Calculated properties

Calculations on Ag3Sc3Se4Te2 in C2/m, No. 12 with DFT (PBEsol) yield a volume per atom of 22.3 Å³/atom.

Calculations on Au2HgS2SnTe2 in Fmm2, No. 42 with DFT (r2SCAN) yield a volume per atom of 28.6 Å³/atom.

With HSE06+D3(BJ), we obtain for CCl2F3I in Cmce (-2.4% uniaxial strain along [001]) (remark: doubtful: the result may have an error that comes from the set-up or the analysis) an effective mass of electrons of 1.60 m_0.

Calculations on Mn2Cu9Sb in P4/mmm (at 3 GPa) with OFR2 yield a net magnetic moment μ of 0.70 μB/atom.